| compound | case | theory | unit-cell edge length a [Å] | cell length b [Å] | mean nearest-neighbour distance [Å] | thickness excluding van der Waals radii [Å] | min. Ga–1NN distance [Å] | maximum first-shell Ga–neighbour separation r_max [Å] |
|---|---|---|---|---|---|---|---|---|
| Sb3GaSe4Te2 | sheet | PBE | 4.124 | 6.673 | 2.681 | 8.078 | 2.427 | 2.550 |